| crystal | symmetry | case | method | remark | smallest-magnitude ¹¹B A-tensor principal component [MHz] | middle ¹¹B hyperfine tensor eigenvalue (ordered by magnitude) [MHz] | largest-magnitude principal value of A(¹¹B) [MHz] | core spin-polarisation contribution to the ¹¹B Fermi contact term [MHz] |
|---|---|---|---|---|---|---|---|---|
| BN | F-43m | O on N's site next to a vacancy of N, charge +1, spin 1/2, about Cs symmetry, nucleus: B with 4 N at 1.54 to 1.57 Å, 2.3 Å from the atom with the most spin, mean of 2 alike | DFT-HSE06 | this charge is never the stable one; in a test radical the isotropic part was over 25% off the all-electron value | 14.8 | 15.6 | 18.1 | 0.17 |